DFT results

## suspended 4-cation-layer-thick TiO2 membrane cut parallel to the (101) plane of anatase (I41/amd), 2×1 cell, with 1 × (O replaced by 2 F) on each face per 39 Å² cell
r2SCAN+rVV10 results
remark: not checked against measurements
surface stress σs parallel to the 7.55 Å side of the cell (+ tensile, − compressive): 1.10 N/m
transverse surface stress (90° to the 7.55 Å cell axis, tensile > 0): 0.61 N/m
absolute shear surface stress along the 7.55 Å lattice vector: 0.00 N/m